Formula  Case  Functional  Remark  Energy relative to the polar orthorhombic Pca2_1 film [meV per formula unit]
HfO2 with the antipolar Pbca structure  lattice-matched to the polar phase's (011) plane under +1% biaxial strain, in its own preferred orientation by energy  r2SCAN meta-GGA  not checked against measurements  -9.3
tetragonal (P42/nmc) Hf0.5Zr0.5O2 with Ce on 6.25% of the cation sites  clamped to the polar phase's (001) plane at -1% biaxial strain, in its own lowest orientation, one quasi-random Hf15Zr15Ce2O64 cell  HSE06 on r²SCAN+rVV10 geometries  the same calculation in r2SCAN+rVV10 missed its lab check  41.4
antipolar orthorhombic (Pbca) Hf0.5Zr0.5O2  clamped to the polar phase's (001) plane at -3% biaxial strain, in its own lowest orientation, one quasi-random Hf16Zr16O64 cell  DFT (PBEsol)  not checked against measurements  -88.2
titanium-doped Hf0.5Zr0.5O2 in the polar Pca2_1 phase, Ti on 6.25% of cation sites  on a (001) polar-phase template at 0% epitaxial strain, in its own energetically favored orientation, one Hf15Zr15Ti2O64 quasirandom configuration  HSE06 on r²SCAN+rVV10 geometries  not checked against measurements  0.0
monoclinic (P21/c) HfO2 with Ba on 3.12% of the cation sites and compensating vacancies on 1.56% of the O sites  clamped to the polar phase's (001) plane at +2% biaxial strain, in its own lowest orientation, one quasi-random Hf31BaO63 cell  DFT-LDA  not checked against measurements  -59.4
Y-substituted Pbca ZrO2 (antipolar orthorhombic), Y/(all cations) = 6.25%, compensating O vacancy site fraction = 1.56%  on a (001) polar-phase template at 0% epitaxial strain, in its own energetically favored orientation, one Zr30Y2O63 quasirandom configuration  DFT (PBEsol)  not checked against measurements  -5.1
Ca-substituted Pbca Hf0.5Zr0.5O2 (antipolar orthorhombic), Ca/(all cations) = 3.12%, compensating O vacancy site fraction = 1.56%  on a (111) polar-phase template at -2% epitaxial strain, in its own energetically favored orientation, one Zr16Hf15CaO63 quasirandom configuration  DFT (PBEsol)  not checked against measurements  -18.4
Hf0.5Zr0.5O2:Gd (6.25 cat%) in the monoclinic P21/c phase with compensating V_O on 1.56% of sites  on a (001) polar-phase template at -1% epitaxial strain, in its own energetically favored orientation, one Hf15Zr15Gd2O63 quasirandom configuration  DFT (PBEsol)  not checked against measurements  -29.2
Mg-substituted Pbca Hf0.5Zr0.5O2 (antipolar orthorhombic), Mg/(all cations) = 3.12%, compensating O vacancy site fraction = 1.56%  on a (111) polar-phase template at -3% epitaxial strain, in its own energetically favored orientation, one Zr16Hf15MgO63 quasirandom configuration  r²SCAN+rVV10  not checked against measurements  -24.0
antipolar o-Hf0.5Zr0.5O2 (Pbca) with Ge substituted at 6.25% of the cation sites  on a (001) polar-phase template at +2% epitaxial strain, in its own energetically favored orientation, one Hf15Zr15Ge2O64 quasirandom configuration  HSE06 on r²SCAN+rVV10 geometries  not checked against measurements  47.7
titanium-doped ZrO2 in the polar Pca2_1 phase, Ti on 6.25% of cation sites  on a (111) polar-phase template at -2% epitaxial strain, in its own energetically favored orientation, one Zr30Ti2O64 quasirandom configuration  r2SCAN meta-GGA  not checked against measurements  -0.4
tetragonal (P42/nmc) HfO2 doped with 6.25 at.% Si (cation basis)  on a (001) polar-phase template at -2% epitaxial strain, in its own energetically favored orientation, one Hf30Si2O64 quasirandom configuration  r²SCAN+rVV10  this method missed its lab check; the tetragonal cell is distorted, and is tetragonal only on average  -27.4
Ca-substituted Pbca HfO2 (antipolar orthorhombic), Ca/(all cations) = 3.12%, compensating O vacancy site fraction = 1.56%  on a (001) polar-phase template at +3% epitaxial strain, in its own energetically favored orientation, one Hf31CaO63 quasirandom configuration  DFT-LDA  not checked against measurements  -39.5
HfO2 in the tetragonal P42/nmc structure with Mg replacing 3.12% of the cations, charge-balanced by vacancies on 1.56% of the O sites  on a (111) polar-phase template at 0% epitaxial strain, in its own energetically favored orientation, one Hf31MgO63 quasirandom configuration  HSE06 on r²SCAN+rVV10 geometries  the same calculation in r2SCAN+rVV10 missed its lab check; the tetragonal cell is distorted, and is tetragonal only on average  48.4
Mg-doped polar orthorhombic ZrO2 (Pca2₁) with Mg on 3.12% of cation sites and charge-compensating vacancies on 1.56% of O sites  on a (001) polar-phase template at -1% epitaxial strain, in its own energetically favored orientation, one Zr31MgO63 quasirandom configuration  DFT-LDA  not checked against measurements  0.0
ZrO2:Ca (3.12 cat%) in the monoclinic P21/c phase with compensating V_O on 1.56% of sites  on a (001) polar-phase template at 0% epitaxial strain, in its own energetically favored orientation, one Zr31CaO63 quasirandom configuration  DFT-LDA  not checked against measurements  -28.7
antipolar o-HfO2 (Pbca) with Ce substituted at 6.25% of the cation sites  on a (111) polar-phase template at +1% epitaxial strain, in its own energetically favored orientation, one Hf30Ce2O64 quasirandom configuration  HSE06 on r²SCAN+rVV10 geometries  not checked against measurements  -6.5
tetragonal (P42/nmc) HfO2 doped with 6.25 at.% Ti (cation basis)  on a (001) polar-phase template at -1% epitaxial strain, in its own energetically favored orientation, one Hf30Ti2O64 quasirandom configuration  DFT (PBEsol)  the same calculation in r2SCAN+rVV10 missed its lab check; the tetragonal cell is distorted, and is tetragonal only on average  54.0
(Y, Nb)-codoped t-ZrO2 (P42/nmc) with dopants on 6.25% and 6.25% of cation sites, respectively  on a (001) polar-phase template at -2% epitaxial strain, in its own energetically favored orientation, one Zr28Y2Nb2O64 quasirandom configuration  HSE06 on r²SCAN+rVV10 geometries  the same calculation in r2SCAN+rVV10 missed its lab check  3.6
Y-substituted Pbca Hf0.5Zr0.5O2 (antipolar orthorhombic), Y/(all cations) = 6.25%, compensating O vacancy site fraction = 1.56%  on a (111) polar-phase template at -3% epitaxial strain, in its own energetically favored orientation, one Hf15Zr15Y2O63 quasirandom configuration  r²SCAN+rVV10  not checked against measurements  -13.0
HfO2:Al (6.25 cat%) in the monoclinic P21/c phase with compensating V_O on 1.56% of sites  on a (111) polar-phase template at -2% epitaxial strain, in its own energetically favored orientation, one Hf30Al2O63 quasirandom configuration  r2SCAN meta-GGA  not checked against measurements; the polar phase is strongly distorted; the monoclinic phase is strongly distorted  -12.0
Ba-substituted Pbca ZrO2 (antipolar orthorhombic), Ba/(all cations) = 3.12%, compensating O vacancy site fraction = 1.56%  on a (001) polar-phase template at -2% epitaxial strain, in its own energetically favored orientation, one Zr31BaO63 quasirandom configuration  r²SCAN+rVV10  not checked against measurements  -42.7
antipolar o-ZrO2 (Pbca) with Ge substituted at 6.25% of the cation sites  on a (111) polar-phase template at -1% epitaxial strain, in its own energetically favored orientation, one Zr30Ge2O64 quasirandom configuration  r²SCAN+rVV10  not checked against measurements  5.0
tetragonal (P42/nmc) Hf0.5Zr0.5O2 with La on 6.25% of the cation sites and compensating vacancies on 1.56% of the O sites  clamped to the polar phase's (111) plane at +1% biaxial strain, in its own lowest orientation, one quasi-random Hf15Zr15La2O63 cell  DFT (PBEsol)  the same calculation in r2SCAN+rVV10 missed its lab check; the tetragonal cell is distorted, and is tetragonal only on average  9.9